Computed values

With transition-state theory on rev-vdW-DF2//r2SCAN+rVV10, we obtain for the etch step (*O)2SiF2 + HF(g) → (*O)SiF3 + *OH (HF breaking the Si-O back bond; once the site has reacted with 1 HF) on α-cristobalite SiO$_2$(101) with 4.9 ≡Si-OH per nm² (one OH per surface Si bearing it) (surface area of 1.63 nm² per cell) (remark: r2SCAN+rVV10 missed its lab check on barriers; a higher saddle may lie on the way) a log10 of the rate per vacant site in s⁻¹ for barrier crossing from the gas phase, 1 Torr and 25 °C of -11.2, a log10 of the rate per vacant site in s⁻¹ for barrier crossing from the gas phase, 1 Torr and 250 °C of -5.7, a log10 of the rate per vacant site in s⁻¹ for barrier crossing from the gas phase, 1 Torr and 600 °C of -2.7, a log10 of the rate constant (s⁻¹) from the adsorbed state at 25 °C of -10.4, a log10 of the rate constant (s⁻¹) from the adsorbed state at 250 °C of -0.9 and a log10 of the rate constant (s⁻¹) from the adsorbed state at 600 °C of 4.2.